DFT (PBEsol) run on polar orthorhombic (Pca21) HfO2 with Al on 6.25% of the cation sites and Nb on 6.25% of the cation sites, clamped to the polar phase's (001) plane at +2% biaxial strain, in its own lowest orientation, one quasi-random Hf28Al2Nb2O64 cell (remark: not checked against measurements) finished: energy relative to the monoclinic film = 73.1 meV per formula unit
r2SCAN+rVV10 run on tetragonal (P42/nmc) HfO2 with Al on 6.25% of the cation sites and Ta on 6.25% of the cation sites, clamped to the polar phase's (001) plane at +2% biaxial strain, in its own lowest orientation, one quasi-random Hf28Al2Ta2O64 cell (remark: this method missed its lab check; the tetragonal cell is distorted, and is tetragonal only on average) finished: energy relative to the monoclinic film = 89.2 meV per formula unit